Relaxed structures from a DFT study of a Ge dangling bond (backed by two Si and one Ge) near the interface of SiO2 on relaxed Si0.5Ge0.5(001)

They can include metastable forms and reference structures, such as a clean host or a free molecule. Learned potentials proposed many of the starting structures, and made any amorphous part.

A reaction's end (Ge47H4O72Si89, charge +1, net moment 1 μB), relaxed in HSE06:
212
Lattice="11.1006 0 0 0 11.1006 0 0.0499 0.6202 30.3851" pbc="T T T"
O 10.439 5.56 0.15
O 10.956 0.36 0.36
O 5.376 9.184 0.418
Ge 6.648 1.153 0.515
Ge 1.686 7.323 0.479
O 3.546 10.96 0.461
Si 4.701 4.792 0.715
Si 0.964 1.478 0.788
Si 6.625 6.299 0.754
Si 9.931 10.271 0.816
Si 9.525 4.458 0.907
Si 5.858 8.307 1.715
Si 2.718 0.332 1.82
Ge 5.637 2.929 1.915
Si 2.853 5.747 1.887
Ge 0.114 8.562 1.936
Si 8.232 0.167 2.054
Ge 10.982 3.045 2.112
Si 8.204 5.652 2.338
Ge 4.232 7.194 3.225
Ge 4.131 1.601 3.29
Si 1.464 4.387 3.307
Si 6.988 9.742 3.301
Si 1.536 9.907 3.293
Ge 9.736 7.183 3.355
Ge 9.598 1.58 3.454
Si 6.939 4.166 3.544
Ge 5.537 11.184 4.645
Ge 0.044 0.131 4.699
Si 2.793 3.001 4.716
Ge 0.04 5.721 4.727
Ge 5.513 5.691 4.734
Si 2.863 8.544 4.702
Si 8.371 8.53 4.777
Si 8.326 2.926 4.935
Ge 1.439 1.568 6.093
Si 4.122 4.344 6.135
Ge 1.471 7.134 6.089
Ge 6.998 7.078 6.105
Si 4.166 9.888 6.114
Si 9.734 9.892 6.128
Ge 6.936 1.457 6.153
Si 9.739 4.353 6.154
Ge 0.046 2.974 7.524
Ge 5.549 2.958 7.513
Si 2.776 5.703 7.523
Si 8.351 5.691 7.529
Ge 0.045 8.528 7.52
Ge 5.587 8.525 7.499
Si 2.798 11.246 7.5
Si 8.356 11.21 7.537
Ge 9.716 1.549 8.892
Ge 4.141 1.552 8.909
Si 1.438 4.337 8.908
Si 6.993 4.313 8.891
Ge 4.16 7.112 8.879
Ge 9.707 7.109 8.901
Si 1.455 9.89 8.905
Si 6.991 9.869 8.904
Si 2.798 2.983 10.296
Si 8.363 2.96 10.284
Ge 5.567 5.687 10.277
Ge 11.108 5.673 10.299
Si 2.809 8.515 10.294
Si 8.329 8.516 10.29
Ge 0.041 11.249 10.31
Ge 5.59 11.248 10.3
Si 9.691 9.874 11.642
Ge 1.456 1.591 11.706
Ge 7.013 1.578 11.695
Si 4.155 4.339 11.669
Si 9.702 4.306 11.686
Ge 1.446 7.072 11.668
Ge 6.968 7.104 11.679
Si 4.178 9.876 11.663
Si 8.322 5.667 13.039
Ge 11.075 8.479 13
Si 2.856 11.259 13.04
Ge 0.034 3.003 13.124
Ge 5.607 3.046 13.067
Si 2.78 5.643 13.09
Ge 5.54 8.505 13.096
Si 8.378 11.238 13.063
Si 1.401 9.88 14.271
Ge 4.263 1.577 14.43
Ge 9.712 7.002 14.417
Si 7.035 9.845 14.416
Ge 9.707 1.573 14.48
Si 6.947 4.445 14.516
Ge 4.075 7.088 14.478
Si 1.458 4.321 14.571
Si 2.621 8.521 15.735
Si 8.328 3.034 15.812
Si 8.387 8.462 15.77
Ge 0.091 11.213 15.768
Ge 5.72 11.242 15.816
Si 2.83 2.865 15.893
Ge 0.053 5.74 15.971
Ge 5.522 5.832 15.965
Ge 3.752 10.256 16.865
Si 2.017 0.849 16.97
Si 10.191 9.411 16.952
Si 0.827 7.759 17.098
Si 7.135 1.566 17.164
Si 4.221 4.256 17.245
Ge 9.831 4.149 17.335
Si 6.961 7.312 17.27
H 10.825 3.073 17.795
O 8.358 0.929 18.078
O 7.658 6.187 18.201
O 3.272 5.074 18.348
O 6.383 8.446 18.311
H 3.945 9.869 18.325
Si 5.485 2.629 18.414
O 9.791 9.853 18.487
O 1.823 0.751 18.624
O 1.04 7.656 18.742
O 4.315 1.547 18.802
Si 8.802 5.45 19.067
Si 8.904 11.001 19.201
O 0.875 5.192 19.508
Si 2.883 1.553 19.554
O 2.23 3.009 19.606
Si 2.358 4.588 19.599
O 9.83 6.591 19.603
O 6.148 3.107 19.809
Si 0.327 6.681 19.822
Si 6.545 9.086 19.794
O 7.582 10.317 19.837
O 9.835 0.663 20.299
O 5.097 9.611 20.319
O 8.092 4.758 20.351
Si 6.659 4.203 20.862
O 5.544 5.368 20.921
O 7.056 7.968 20.862
O 3.149 1.033 21.04
O 2.965 5.011 21.021
O 3.889 7.421 21.1
O 0.665 7.124 21.328
Si 4.173 5.903 21.57
Si 4.31 8.91 21.559
Si 10.404 11.4 21.78
O 3.015 9.738 22.018
O 9.92 9.883 22.006
O 0.904 11.418 22.029
Si 2.5 11.264 22.226
O 6.822 3.461 22.272
Si 6.823 7.964 22.469
O 5.412 8.73 22.754
O 9.734 1.269 22.869
Si 0.517 6.886 22.916
O 6.815 6.459 23.033
O 4.16 5.786 23.18
O 10.988 5.446 23.269
O 7.994 8.695 23.253
Si 9.529 9.101 23.349
O 10.588 7.931 23.554
O 3.04 0.649 23.669
O 1.933 7.052 23.656
Si 6.499 3.045 23.794
O 5.108 2.251 23.915
Si 9.224 1.964 24.227
O 9.748 3.462 24.207
O 7.617 1.996 24.286
Si 3.182 6.321 24.354
Si 10.067 4.984 24.513
Si 7.121 5.913 24.529
O 9.578 10.008 24.646
Si 3.999 1.412 24.728
O 6.508 4.417 24.671
O 8.719 5.85 24.682
O 2.739 5.06 25.241
O 3.931 7.392 25.296
O 3.091 2.479 25.52
O 9.762 1.257 25.58
O 6.503 6.965 25.602
O 4.664 11.521 25.838
O 10.863 5.11 25.906
Si 10.126 10.819 25.881
O 0.629 10.639 26.026
Si 3.144 3.895 26.266
Si 5.17 7.569 26.317
O 5.235 9.126 26.763
O 4.576 4.17 26.957
Si 4.479 10.521 27.108
O 9.447 10.236 27.233
O 2.889 10.29 27.316
Si 1.417 10.903 27.414
O 2.121 3.86 27.49
Si 10.594 5.033 27.483
O 1.349 1.378 27.701
O 4.95 6.688 27.658
O 9.094 5.545 27.834
O 10.783 3.514 28.051
Si 5.137 5.144 28.108
O 0.554 6.035 28.201
Si 1.155 2.859 28.272
O 6.682 4.703 28.282
O 5.002 11.129 28.539
Si 10.14 9.692 28.583
O 0.602 10.156 28.598
O 10.19 8.097 28.756
Si 7.961 5.39 28.967
Si 0.15 7.042 29.398
O 4.396 4.992 29.543
H 7.428 2.302 29.674
O 7.439 6.786 29.656
O 1.554 2.841 29.833
O 9.323 10.316 29.826
O 8.575 4.442 30.152
Si 5.049 11.251 30.171
H 2.773 8.944 30.359

A reaction's end (Ge47H4O72Si89, charge +1, net moment 1 μB), relaxed in HSE06:
212
Lattice="11.1006 0 0 0 11.1006 0 0.0499 0.6202 30.3851" pbc="T T T"
O 10.454 5.544 0.163
O 10.959 0.36 0.355
O 5.386 9.189 0.42
Ge 6.658 1.159 0.525
Ge 1.7 7.324 0.497
O 3.553 10.96 0.471
Si 4.709 4.795 0.728
Si 0.971 1.472 0.796
Si 6.626 6.305 0.765
Si 9.94 10.272 0.83
Si 9.529 4.454 0.927
Si 5.867 8.311 1.718
Si 2.722 0.335 1.829
Ge 5.649 2.934 1.918
Si 2.866 5.748 1.896
Ge 0.128 8.569 1.941
Si 8.244 0.167 2.057
Ge 10.995 3.042 2.112
Si 8.208 5.658 2.342
Ge 4.249 7.196 3.233
Ge 4.141 1.603 3.293
Si 1.475 4.387 3.314
Si 6.996 9.746 3.306
Si 1.551 9.908 3.305
Ge 9.749 7.187 3.359
Ge 9.613 1.579 3.459
Si 6.95 4.169 3.554
Ge 5.548 11.188 4.636
Ge 0.055 0.133 4.692
Si 2.807 3.004 4.711
Ge 0.051 5.723 4.717
Ge 5.527 5.687 4.73
Si 2.881 8.547 4.696
Si 8.389 8.535 4.769
Si 8.346 2.928 4.925
Ge 6.951 1.463 6.146
Ge 1.453 1.57 6.088
Si 4.133 4.347 6.137
Ge 1.487 7.135 6.082
Ge 7.014 7.082 6.099
Si 4.182 9.891 6.113
Si 9.748 9.897 6.128
Si 9.754 4.356 6.152
Ge 0.063 2.978 7.507
Ge 5.571 2.963 7.491
Si 2.787 5.706 7.505
Si 8.367 5.694 7.51
Ge 0.068 8.535 7.496
Ge 5.608 8.532 7.477
Si 8.37 11.218 7.518
Si 2.814 11.25 7.481
Ge 4.16 1.558 8.888
Ge 9.731 1.555 8.88
Si 1.452 4.341 8.896
Si 7.01 4.317 8.88
Ge 4.176 7.118 8.86
Ge 9.731 7.114 8.877
Si 1.473 9.897 8.891
Si 7.01 9.876 8.889
Ge 5.583 5.693 10.245
Si 8.363 8.527 10.249
Si 2.821 2.991 10.262
Si 8.382 2.968 10.262
Ge 0.019 5.673 10.271
Si 2.83 8.523 10.264
Ge 0.06 11.255 10.282
Ge 5.609 11.259 10.269
Si 4.176 4.338 11.644
Ge 1.464 7.076 11.634
Ge 7.009 7.108 11.629
Si 4.196 9.889 11.635
Si 9.715 9.88 11.619
Ge 1.475 1.607 11.675
Ge 7.033 1.583 11.675
Si 9.717 4.313 11.672
Ge 5.629 3.052 13.041
Si 2.789 5.64 13.045
Si 8.33 5.67 13.013
Ge 5.604 8.531 13.024
Ge 11.084 8.46 12.962
Si 8.41 11.25 13.031
Si 2.877 11.279 13.004
Ge 0.055 3.013 13.1
Si 1.375 9.916 14.213
Ge 4.264 1.593 14.419
Ge 4.185 7.041 14.374
Ge 9.714 7.009 14.398
Si 7.07 9.86 14.384
Ge 9.727 1.586 14.462
Si 6.964 4.446 14.499
Si 1.486 4.323 14.551
Si 2.919 8.715 15.457
Si 8.386 8.466 15.75
Si 8.35 3.049 15.795
Ge 0.121 11.235 15.761
Ge 5.819 11.313 15.774
Si 2.837 2.878 15.894
Ge 0.028 5.699 15.936
Ge 5.548 5.822 15.961
H 2.076 7.94 16.649
Ge 3.867 10.355 16.831
Si 10.146 9.478 16.937
Si 2.042 0.86 16.97
Si 7.157 1.628 17.18
Si 4.211 4.274 17.247
Si 0.587 7.678 17.203
Ge 9.826 4.146 17.345
Si 6.965 7.321 17.255
H 10.832 3.082 17.804
O 8.359 0.989 18.116
O 7.678 6.221 18.201
O 3.255 5.103 18.339
O 6.36 8.458 18.273
Si 5.457 2.635 18.419
O 9.757 9.895 18.476
O 1.833 0.724 18.619
O 4.308 1.513 18.762
O 0.888 7.656 18.808
Si 8.768 5.424 19.08
Si 8.871 11.027 19.223
Si 2.888 1.543 19.544
O 0.869 5.179 19.526
O 2.244 3.005 19.551
Si 2.359 4.584 19.594
O 9.784 6.52 19.717
Si 6.499 9.095 19.761
O 7.535 10.331 19.814
O 6.035 3.09 19.856
Si 0.277 6.631 19.914
O 5.03 9.601 20.247
O 9.799 0.66 20.335
O 8.029 4.691 20.312
O 7.009 7.979 20.83
Si 6.602 4.186 20.88
O 5.527 5.387 20.946
O 3.155 1.056 21.038
O 2.965 4.984 21.02
O 3.834 7.42 21.074
O 0.668 7.09 21.39
Si 4.262 8.916 21.514
Si 4.143 5.916 21.576
Si 10.397 11.405 21.81
O 2.974 9.755 21.978
O 9.982 9.867 22.03
O 0.899 11.483 22.023
Si 2.491 11.288 22.223
O 6.805 3.458 22.286
Si 6.791 7.991 22.442
O 5.37 8.749 22.702
O 9.694 1.241 22.905
O 6.812 6.497 23.033
Si 0.489 6.865 22.98
O 4.119 5.827 23.182
O 7.955 8.768 23.19
O 10.992 5.408 23.304
Si 9.505 9.097 23.355
O 10.502 7.875 23.569
O 3.039 0.645 23.667
O 1.892 7.077 23.728
Si 6.475 3.057 23.813
O 5.091 2.253 23.917
O 9.761 3.43 24.245
Si 9.2 1.947 24.268
O 7.594 2.019 24.321
Si 3.165 6.342 24.388
Si 10.058 4.957 24.546
Si 7.106 5.93 24.528
Si 3.988 1.412 24.739
O 6.462 4.446 24.661
O 8.701 5.817 24.676
O 9.554 9.978 24.666
O 2.745 5.066 25.258
O 3.933 7.41 25.31
O 3.081 2.484 25.52
O 9.721 1.222 25.612
O 6.506 6.99 25.599
O 4.657 11.522 25.843
O 10.853 5.113 25.93
Si 10.104 10.787 25.906
O 0.61 10.623 26.031
Si 3.143 3.894 26.282
Si 5.174 7.58 26.335
O 5.235 9.135 26.779
O 4.577 4.163 26.97
Si 4.472 10.528 27.123
O 9.434 10.197 27.252
O 2.881 10.292 27.31
Si 1.406 10.899 27.417
O 2.115 3.855 27.497
Si 10.595 5.034 27.512
O 1.333 1.376 27.685
O 4.957 6.681 27.66
O 9.095 5.548 27.851
O 10.781 3.511 28.068
Si 5.144 5.138 28.122
O 0.565 6.032 28.215
Si 1.152 2.85 28.282
O 6.69 4.701 28.284
O 4.993 11.141 28.547
Si 10.14 9.676 28.608
O 0.597 10.153 28.603
O 10.2 8.084 28.781
Si 7.963 5.389 28.986
Si 0.167 7.034 29.423
O 4.403 4.993 29.552
H 7.435 2.296 29.676
O 7.437 6.785 29.662
O 1.57 2.822 29.833
O 9.324 10.309 29.842
O 8.578 4.441 30.166
Si 5.056 11.26 30.184
H 2.782 8.94 30.358

A reaction's end (Ge47H4O72Si89, charge +1, net moment 1 μB), relaxed in r2SCAN:
212
Lattice="11.1006 0 0 0 11.1006 0 0.0499 0.6202 30.3851" pbc="T T T"
O 10.465 5.532 0.123
O 10.967 0.372 0.334
O 5.371 9.187 0.408
O 3.537 10.968 0.444
Ge 6.646 1.158 0.513
Ge 1.688 7.329 0.462
Si 4.698 4.782 0.691
Si 6.625 6.299 0.725
Si 0.97 1.488 0.797
Si 9.934 10.285 0.798
Si 9.531 4.449 0.887
Si 5.857 8.306 1.703
Si 2.721 0.33 1.82
Ge 5.634 2.933 1.91
Si 2.852 5.746 1.868
Ge 0.111 8.568 1.917
Si 8.236 0.172 2.046
Ge 10.972 3.043 2.115
Si 8.206 5.653 2.314
Ge 4.232 7.188 3.216
Ge 4.134 1.598 3.285
Si 1.46 4.389 3.297
Ge 9.737 7.181 3.338
Si 6.987 9.744 3.291
Si 1.532 9.902 3.286
Ge 9.597 1.577 3.455
Si 6.941 4.173 3.534
Ge 5.539 11.184 4.644
Ge 0.044 0.128 4.697
Si 2.792 2.999 4.707
Ge 0.038 5.723 4.719
Ge 5.512 5.69 4.73
Si 2.861 8.537 4.695
Si 8.373 8.528 4.765
Si 8.323 2.927 4.928
Ge 1.439 1.569 6.088
Si 4.122 4.34 6.131
Si 9.739 4.353 6.149
Ge 1.469 7.132 6.086
Ge 6.997 7.08 6.099
Si 4.166 9.883 6.109
Si 9.734 9.887 6.125
Ge 6.936 1.46 6.151
Ge 0.044 2.972 7.521
Ge 5.548 2.955 7.513
Si 2.775 5.701 7.519
Si 8.349 5.692 7.525
Ge 0.044 8.525 7.518
Ge 5.587 8.523 7.497
Si 2.798 11.244 7.496
Si 8.354 11.209 7.533
Ge 4.141 1.548 8.908
Ge 9.716 1.547 8.89
Si 1.435 4.335 8.907
Si 6.99 4.312 8.891
Ge 4.16 7.108 8.877
Ge 9.707 7.106 8.9
Si 1.452 9.888 8.904
Si 6.989 9.868 8.904
Si 2.797 2.979 10.295
Si 8.363 2.956 10.284
Ge 5.565 5.685 10.278
Ge 11.106 5.67 10.3
Si 2.809 8.511 10.294
Si 8.329 8.513 10.289
Ge 0.038 11.246 10.31
Ge 5.588 11.246 10.302
Si 9.691 9.871 11.646
Ge 1.454 1.588 11.705
Ge 7.012 1.575 11.698
Si 4.154 4.334 11.672
Si 9.702 4.302 11.69
Ge 1.443 7.069 11.669
Ge 6.968 7.101 11.678
Si 4.178 9.872 11.666
Si 8.32 5.665 13.043
Ge 11.075 8.475 13.004
Si 2.852 11.258 13.042
Ge 0.034 2.997 13.129
Ge 5.606 3.041 13.073
Si 2.778 5.64 13.093
Ge 5.543 8.501 13.097
Si 8.375 11.235 13.071
Si 1.397 9.877 14.277
Ge 4.261 1.574 14.435
Ge 9.713 6.996 14.422
Si 7.032 9.839 14.425
Ge 9.709 1.569 14.487
Si 6.944 4.444 14.522
Ge 4.078 7.082 14.477
Si 1.457 4.314 14.579
Si 2.628 8.515 15.736
Si 8.327 3.033 15.817
Si 8.387 8.454 15.78
Ge 0.085 11.206 15.784
Ge 5.716 11.235 15.825
Si 2.829 2.858 15.909
Ge 0.054 5.734 15.981
Ge 5.517 5.832 15.973
Ge 3.752 10.246 16.877
Si 2.012 0.837 16.987
Si 10.19 9.399 16.967
Si 0.838 7.753 17.102
Si 7.137 1.558 17.166
Ge 9.82 4.152 17.348
Si 4.222 4.257 17.259
Si 6.953 7.312 17.281
H 10.814 3.079 17.812
O 8.374 0.913 18.063
O 7.633 6.186 18.229
O 6.378 8.457 18.318
H 3.944 9.86 18.335
Si 5.495 2.628 18.427
O 3.27 5.078 18.363
O 9.79 9.829 18.508
O 1.828 0.73 18.644
O 1.062 7.658 18.747
O 4.325 1.546 18.831
Si 8.799 5.462 19.08
Si 8.906 10.995 19.203
O 0.867 5.191 19.52
Si 2.884 1.546 19.57
O 2.218 3.001 19.603
Si 2.351 4.581 19.61
O 9.831 6.614 19.592
O 6.18 3.108 19.814
Si 0.33 6.689 19.823
Si 6.542 9.094 19.804
O 7.575 10.332 19.847
O 9.841 0.667 20.292
O 5.094 9.614 20.339
O 8.107 4.78 20.384
Si 6.666 4.215 20.872
O 5.542 5.377 20.904
O 7.063 7.97 20.868
O 2.959 4.992 21.038
O 3.144 1.032 21.061
O 3.868 7.413 21.09
O 0.67 7.136 21.329
Si 4.17 5.898 21.567
Si 4.298 8.897 21.567
Si 10.392 11.389 21.778
O 3.001 9.725 22.028
O 9.899 9.868 21.985
O 0.891 11.405 22.044
Si 2.489 11.253 22.239
O 6.808 3.477 22.288
Si 6.823 7.952 22.476
O 5.398 8.697 22.765
O 9.708 1.256 22.864
Si 0.521 6.887 22.915
O 6.832 6.439 23.03
O 4.179 5.787 23.18
O 10.997 5.44 23.264
O 7.983 8.693 23.275
Si 9.524 9.098 23.345
O 1.942 7.056 23.649
O 10.585 7.927 23.556
O 3.032 0.637 23.682
Si 6.485 3.053 23.809
O 5.073 2.291 23.931
Si 9.194 1.962 24.217
O 9.687 3.473 24.165
O 7.583 1.972 24.287
Si 3.189 6.319 24.351
Si 10.065 4.977 24.502
Si 7.137 5.918 24.538
O 9.604 10.03 24.624
Si 3.982 1.417 24.738
O 6.531 4.42 24.698
O 8.739 5.878 24.698
O 2.732 5.053 25.227
O 3.932 7.392 25.298
O 3.051 2.461 25.539
O 9.755 1.278 25.576
O 6.511 6.976 25.602
O 4.673 11.528 25.836
O 10.878 5.053 25.892
Si 10.136 10.84 25.87
O 0.642 10.681 26.024
Si 3.134 3.892 26.262
Si 5.172 7.57 26.32
O 5.238 9.128 26.768
O 4.582 4.16 26.927
Si 4.484 10.528 27.107
O 9.453 10.234 27.213
O 2.894 10.295 27.319
Si 1.424 10.918 27.424
O 2.129 3.881 27.504
Si 10.604 5.031 27.472
O 1.363 1.389 27.743
O 4.947 6.68 27.657
O 9.1 5.549 27.807
O 10.793 3.527 28.085
Si 5.14 5.129 28.088
O 0.559 6.063 28.16
Si 1.171 2.878 28.299
O 6.69 4.695 28.253
O 5.011 11.144 28.534
Si 10.136 9.695 28.573
O 0.602 10.149 28.592
O 10.171 8.1 28.767
Si 7.966 5.388 28.941
Si 0.156 7.047 29.38
O 4.397 4.958 29.522
O 7.443 6.788 29.625
H 7.423 2.304 29.67
O 9.315 10.337 29.807
O 1.582 2.875 29.86
O 8.577 4.439 30.129
Si 5.049 11.26 30.167
H 2.772 8.956 30.35

A reaction's end (Ge47H4O72Si89, charge +1, net moment 1 μB), relaxed in r2SCAN:
212
Lattice="11.1006 0 0 0 11.1006 0 0.0499 0.6202 30.3851" pbc="T T T"
O 10.473 5.52 0.135
O 10.962 0.368 0.331
O 5.377 9.193 0.411
Ge 6.651 1.162 0.522
Ge 1.697 7.329 0.479
O 3.539 10.968 0.452
Si 4.701 4.785 0.703
Si 6.62 6.305 0.737
Si 0.969 1.48 0.802
Si 9.935 10.283 0.812
Si 9.529 4.447 0.905
Si 5.861 8.308 1.706
Si 2.718 0.332 1.824
Ge 5.641 2.935 1.913
Si 2.859 5.745 1.877
Ge 0.119 8.573 1.922
Si 8.24 0.169 2.05
Ge 10.979 3.038 2.112
Si 8.205 5.658 2.318
Ge 4.243 7.187 3.224
Ge 4.139 1.597 3.287
Si 1.466 4.386 3.303
Ge 9.745 7.183 3.343
Si 6.989 9.745 3.298
Si 1.543 9.902 3.298
Ge 9.606 1.574 3.46
Si 6.949 4.172 3.543
Ge 5.544 11.184 4.637
Ge 0.049 0.128 4.691
Si 2.8 2.998 4.702
Ge 0.046 5.723 4.711
Ge 5.523 5.683 4.727
Si 2.872 8.536 4.691
Si 8.384 8.529 4.76
Si 8.338 2.926 4.921
Ge 6.946 1.461 6.146
Ge 1.447 1.566 6.085
Si 4.129 4.339 6.133
Si 9.751 4.352 6.148
Ge 1.478 7.129 6.084
Ge 7.009 7.079 6.095
Si 4.177 9.881 6.108
Si 9.742 9.889 6.126
Ge 0.056 2.972 7.506
Ge 5.563 2.955 7.494
Si 2.781 5.697 7.504
Si 8.362 5.69 7.509
Ge 0.058 8.528 7.5
Ge 5.605 8.525 7.479
Si 2.806 11.24 7.477
Si 8.364 11.214 7.519
Ge 4.154 1.544 8.885
Ge 9.727 1.549 8.883
Si 1.447 4.332 8.899
Si 7.006 4.31 8.88
Ge 4.172 7.109 8.859
Ge 9.723 7.106 8.885
Si 1.462 9.891 8.895
Si 7.004 9.869 8.894
Ge 5.577 5.685 10.246
Si 2.808 2.963 10.262
Si 8.378 2.96 10.267
Ge 11.115 5.665 10.276
Si 2.822 8.509 10.264
Si 8.359 8.523 10.264
Ge 0.052 11.25 10.291
Ge 5.603 11.251 10.274
Si 4.183 4.304 11.632
Ge 1.452 7.075 11.643
Ge 7.002 7.093 11.641
Si 4.173 9.891 11.634
Si 9.719 9.871 11.638
Ge 1.465 1.593 11.694
Ge 7.031 1.57 11.681
Si 9.717 4.304 11.679
Si 2.757 5.583 13.023
Si 8.342 5.67 13.028
Ge 11.091 8.46 12.994
Ge 5.605 8.569 13.025
Si 8.409 11.248 13.05
Si 2.863 11.266 13.029
Ge 0.049 3.007 13.117
Ge 5.629 3.031 13.054
Ge 4.351 6.867 14.233
Si 1.386 9.906 14.26
Ge 4.256 1.58 14.43
Ge 9.727 7 14.421
Si 7.07 9.857 14.414
Ge 9.731 1.579 14.486
Si 6.993 4.412 14.498
Si 1.466 4.316 14.59
H 3.208 7.42 15.417
Si 8.367 3.04 15.82
Si 8.391 8.457 15.764
Ge 0.085 11.215 15.799
Ge 5.777 11.283 15.789
Si 2.827 2.852 15.911
Si 2.498 8.715 15.932
Ge 0.067 5.758 15.991
Ge 5.592 5.771 15.983
Si 2.025 0.829 17.003
Si 10.139 9.433 16.988
Ge 3.867 10.312 16.951
Si 7.146 1.603 17.175
Si 0.75 7.783 17.184
Si 4.207 4.253 17.257
Si 6.968 7.327 17.27
Ge 9.835 4.177 17.366
H 10.828 3.106 17.835
O 8.362 0.959 18.093
O 7.64 6.216 18.238
O 3.257 5.103 18.34
O 6.359 8.473 18.279
Si 5.481 2.639 18.44
O 9.727 9.851 18.525
O 1.835 0.713 18.659
O 4.323 1.546 18.844
O 1.008 7.698 18.814
Si 8.787 5.472 19.1
Si 8.856 11.02 19.233
O 2.207 3.013 19.546
O 0.862 5.211 19.519
Si 2.877 1.559 19.578
Si 2.344 4.594 19.592
O 9.812 6.611 19.647
O 6.152 3.123 19.827
Si 6.486 9.107 19.774
O 7.503 10.361 19.839
Si 0.31 6.691 19.877
O 9.793 0.674 20.327
O 5.011 9.601 20.26
O 8.082 4.781 20.385
O 7.008 7.987 20.837
Si 6.642 4.227 20.889
O 5.525 5.396 20.919
O 2.959 4.971 21.023
O 3.125 1.083 21.081
O 3.814 7.413 21.076
O 0.671 7.121 21.376
Si 4.24 8.909 21.524
Si 4.141 5.908 21.57
Si 10.368 11.398 21.806
O 2.952 9.751 21.985
O 9.93 9.86 22.002
O 0.869 11.462 22.05
Si 2.465 11.281 22.244
O 6.796 3.484 22.297
Si 6.78 7.983 22.451
O 5.353 8.733 22.713
O 9.656 1.236 22.896
O 6.803 6.48 23.027
Si 0.493 6.876 22.961
O 4.133 5.81 23.179
O 7.941 8.748 23.226
O 10.992 5.416 23.284
Si 9.493 9.096 23.349
O 10.511 7.889 23.566
O 3.022 0.629 23.69
O 1.903 7.078 23.706
Si 6.456 3.07 23.821
O 5.052 2.292 23.921
O 9.701 3.449 24.199
O 7.556 2.004 24.322
Si 9.165 1.954 24.255
Si 3.168 6.337 24.375
Si 10.051 4.963 24.522
Si 7.111 5.937 24.532
O 9.57 10.008 24.64
Si 3.97 1.42 24.746
O 6.475 4.45 24.686
O 8.712 5.852 24.676
O 2.729 5.063 25.246
O 3.932 7.408 25.301
O 3.041 2.472 25.535
O 9.713 1.251 25.605
O 6.51 7.002 25.6
O 4.667 11.537 25.841
O 10.86 5.074 25.907
Si 10.108 10.813 25.891
O 0.617 10.664 26.024
Si 3.128 3.896 26.276
Si 5.169 7.582 26.331
O 5.23 9.139 26.777
O 4.578 4.157 26.939
Si 4.474 10.538 27.117
O 9.435 10.203 27.231
O 2.881 10.305 27.308
Si 1.407 10.916 27.42
O 2.119 3.877 27.51
Si 10.598 5.04 27.492
O 1.338 1.391 27.719
O 4.946 6.678 27.655
O 9.095 5.558 27.82
O 10.784 3.529 28.088
Si 5.141 5.128 28.098
O 0.564 6.061 28.174
Si 1.158 2.872 28.302
O 6.691 4.698 28.255
O 4.999 11.153 28.541
Si 10.131 9.683 28.594
O 0.593 10.151 28.594
O 10.178 8.09 28.788
Si 7.963 5.391 28.956
Si 0.166 7.041 29.402
O 4.399 4.964 29.53
O 7.436 6.791 29.632
H 7.429 2.298 29.675
O 9.31 10.329 29.823
O 1.581 2.855 29.855
O 8.575 4.441 30.139
Si 5.051 11.268 30.177
H 2.778 8.951 30.354
